At the rev-vdW-DF2 level, a neutral Ta vacancy (next to 1 Ti and 7 W) in TiTa6W5 (space group Immm) (24-atom cell) shows a density of states within about 0.4 eV of the Fermi level of 0.968 states/eV per atom.
According to TASK, CaAuAl4Ge2 (space group R-3m) has a density of states within about 0.4 eV of the Fermi level of 0.171 states/eV per atom.
At the HSE12s level, a neutral Y vacancy in YSc2AlC (space group P4/mmm) (30-atom cell) shows a density of states within about 0.4 eV of the Fermi level of 0.379 states/eV per atom.
According to LDA, HfNbCoSi2 (space group C2/m) has a density of states within about 0.4 eV of the Fermi level of 0.591 states/eV per atom.
According to GGA-PBEsol, Pd4AuIn3 (space group P4/mmm) has a density of states within about 0.4 eV of the Fermi level of 0.371 states/eV per atom.
According to WC, AuIn2 (space group I4/mcm) (remark: doubtful) has a density of states within about 0.4 eV of the Fermi level of 0.330 states/eV per atom.
At the r²SCAN level, Ir-site Al in IrMoO5 (space group Amm2) (1 in 4) (remark: doubtful) shows a density of states within about 0.4 eV of the Fermi level of 0.306 states/eV per atom.
At the HSE06 level, PdNiTe (space group Pnma) shows a density of states within about 0.4 eV of the Fermi level of 0.364 states/eV per atom.
At the r2SCAN+SOC level, a neutral Rh vacancy (4-fold site) in La2Rh3GaSi4 (space group P-4m2) (30-atom cell) shows a density of states within about 0.4 eV of the Fermi level of 0.444 states/eV per atom.
According to vdW-DF2, Co4Pt3Pd (space group P4/mmm) has a density of states within about 0.4 eV of the Fermi level of 1.154 states/eV per atom, a spin polarisation near the Fermi level of -63.58 % and a largest spin moment on one atom of 1.831 μB.
At the optB88-vdW level, TiAl3-type Pd3In (remark: doubtful: the average over energy may be far from the value at the Fermi level itself, and can even change the other way) shows a density of states within about 0.4 eV of the Fermi level of 0.518 states/eV per atom.
According to LDA, a neutral Sb antisite on the Pt site in MgPt4PdSb (space group P4/mmm) (28-atom cell) has a density of states within about 0.4 eV of the Fermi level of 0.345 states/eV per atom.
According to GGA-PBEsol, Zr substituting for Sr in cubic perovskite SrFeO3 (space group Pm-3m) (1 in 7) has a density of states within about 0.4 eV of the Fermi level of 0.338 states/eV per atom, a spin polarisation near the Fermi level of -46.69 %, a net spin moment of the cell of 22.25 μB and a largest spin moment on one atom of 2.641 μB.
At the HSE06 level, In-site As in Ti2InN (space group P63/mmc) (25% As) shows a density of states within about 0.4 eV of the Fermi level of 0.385 states/eV per atom.
At the HSE12s level, a neutral Al vacancy (site 1 of 3) in Sr2CaAg2Al7 (space group C2/m) (36-atom cell) shows a density of states within about 0.4 eV of the Fermi level of 0.378 states/eV per atom.
At the GGA-PBEsol level, Ca-site Sb in CaCu2O3 (space group Pmmn) (1 in 8) shows a density of states within about 0.4 eV of the Fermi level of 0.304 states/eV per atom.
According to LDA, neutral H in an interstitial position in UFe4Al8 (space group C2/m) (26-atom cell) has a density of states within about 0.4 eV of the Fermi level of 1.019 states/eV per atom, a spin polarisation near the Fermi level of 20.86 % and a net spin moment of the cell of 11.56 μB.
At the r2SCAN+SOC level, CaRhBi (space group Pnma) shows a density of states within about 0.4 eV of the Fermi level of 0.586 states/eV per atom.
At the r²SCAN level, vanadium-site Fe in CV2 (space group P-3m1) (1 in 18) shows a density of states within about 0.4 eV of the Fermi level of 0.562 states/eV per atom.
According to r²SCAN, NiAlPb (space group F-43m) has a density of states within about 0.4 eV of the Fermi level of 0.352 states/eV per atom.
According to HSE06, a neutral Sn self-interstitial in Rh4Sn3Sb (space group Pm) (32-atom cell) (remark: doubtful: a label or description may not fit the structure that was computed) has a density of states within about 0.4 eV of the Fermi level of 0.299 states/eV per atom.
At the GGA-PBEsol level, a neutral Pd vacancy in Zr3PdZn2 (space group P4/mmm) (24-atom cell) shows a density of states within about 0.4 eV of the Fermi level of 0.808 states/eV per atom.
At the HSE06 level, Te-site Se (site 2 of 2) in La6GeTe3S2 (space group C2/m) (1 in 9) shows a density of states within about 0.4 eV of the Fermi level of 0.364 states/eV per atom.
At the r2SCAN-L level, Nb-site Lu in A15 Nb3Ir (2.08% Lu) shows a density of states within about 0.4 eV of the Fermi level of 0.710 states/eV per atom.